HSE06 predicts that a lead atom occupying a hafnium lattice site (PbHf) in HfSe (I4_1md) (1 of 18 replaced) (remark: doubtful: it includes the strain energy of another functional's geometry) has a substitution energy of 4.20 eV.
PBEsol predicts that an indium atom occupying a calcium lattice site (InCa) (8-fold site) in Ca4IrO6 (R-3c) (1 of 16 replaced) has a substitution energy of 3.91 eV.
optPBE-vdW gives a platinum atom occupying a nickel lattice site (PtNi) in ilmenite nickel(II) titanate (1 of 8 replaced) (remark: not the ground state; doubtful: it includes the strain energy of another functional's geometry) a substitution energy of 2.89 eV.
r2SCAN+D3(BJ)-ATM gives an oxygen atom occupying a fluorine lattice site (OF) (site 3 of 6) in a sheet of Nb2AgF12 (1 of 24 replaced) a substitution energy of 2.96 eV.
LDA gives an antimony atom occupying a chromium lattice site (SbCr) in WCrMn4 (F-43m) (1 of 4 replaced) (remark: doubtful: it includes the strain energy of another functional's geometry) a substitution energy of 0.77 eV.
PBEsol gives an oxygen atom occupying a sulfur lattice site (OS) in Sc2InS4 (I4_1/amd) (1 of 16 replaced) a substitution energy of -2.35 eV.
r2SCAN+D3(BJ) predicts that an iodine atom occupying a tellurium lattice site (ITe) (next to 2 Mo and 1 W) in WMo3Se5Te3 (P1) (1 of 6 replaced) has a substitution energy of 0.99 eV.
HSE06 predicts that Bi substituting for Si (next to 1 Ge, 4 Si and 5 W) in W3GeSi5 (Fmm2) (1 in 15) (remark: doubtful: it includes the strain energy of another functional's geometry) has a substitution energy of 4.40 eV.